Task: estimate the MACE-MPA-0 (machine-learned potential) result for a (100)-oriented YSc2ZrSb2 surface (I4mm) (6.2 Å thick film).
Answer: surface energy 1.00 J/m²

Task: estimate the DFT-LDA result for a (10-10)-oriented SrPd2In surface (P63/mmc) (11.9 Å thick film) (remark: doubtful: it includes the strain energy of another functional's geometry).
Answer: surface energy 1.28 J/m²

Task: estimate the HSE06 hybrid DFT result for a (0001)-oriented Pd3Cu surface (P63/mmc) (4.4 Å thick film) (remark: doubtful: it includes the strain energy of another functional's geometry).
Answer: surface energy 1.28 J/m²

Q: What does HSE06 hybrid DFT give for the (11-20) surface of Hf4InC2As (P-6m2) (8.3 Å film) (remark: doubtful: it includes the strain energy of another functional's geometry)?
A: The surface energy is 2.23 J/m².

Task: estimate the BLYP result for the (110) surface of ScHfCu (I4mm) (8.9 Å film) (remark: doubtful: it includes the strain energy of another functional's geometry).
Answer: surface energy 1.21 J/m²

Q: What does DFT-LDA give for a (11-20)-oriented SrAuP surface (P63/mmc) (8.6 Å thick film) (remark: doubtful: it includes the strain energy of another functional's geometry)?
A: The surface energy is 0.99 J/m².

Task: estimate the PET-OMat-S (machine-learned potential) result for a (11-20)-oriented BaPt surface (P63/mmc) (5.0 Å thick film).
Answer: surface energy 0.37 J/m²

Task: estimate the DFT (PBEsol) result for the (10-10) surface of Sc6PdSi2 (P-62m) (6.3 Å film).
Answer: surface energy 1.39 J/m²

Task: estimate the r2SCAN meta-GGA result for a (11-20)-oriented TlCrVI6 surface (P312) (14.2 Å thick film) (remark: doubtful: it includes the strain energy of another functional's geometry).
Answer: surface energy 0.19 J/m²

Task: estimate the rev-vdW-DF2 result for a (101)-oriented BaSr4Ca surface (P4/mmm) (13.3 Å thick film) (remark: doubtful: it includes the strain energy of another functional's geometry).
Answer: surface energy 0.45 J/m²

Task: estimate the r²SCAN+D3(BJ)-ATM result for a (101)-oriented Sc5CuZn4 surface (P4/mmm) (9.6 Å thick film) (remark: doubtful: it includes the strain energy of another functional's geometry).
Answer: surface energy 1.85 J/m²

Q: What does BLYP give for a (100)-oriented HfAu5 surface (C2/m) (17.6 Å thick film) (remark: doubtful: it includes the strain energy of another functional's geometry)?
A: The surface energy is 0.33 J/m².

Task: estimate the DFT (PBEsol) result for a (100)-oriented USbTe surface (P4/nmm) (6.4 Å thick film).
Answer: surface energy 1.00 J/m²

Q: What does r2SCAN meta-GGA give for a (110)-oriented InSn2Te4 surface (I-42d) (3.7 Å thick film)?
A: The surface energy is 0.26 J/m².

Q: What does optB88-vdW give for the (010) surface of Li5NBr2 (Immm) (9.0 Å film) (remark: doubtful: it includes the strain energy of another functional's geometry)?
A: The surface energy is 0.54 J/m².

Task: estimate the r2SCAN meta-GGA result for a (100)-oriented Cu2Zn3 surface (Fdd2) (8.7 Å thick film).
Answer: surface energy 1.08 J/m²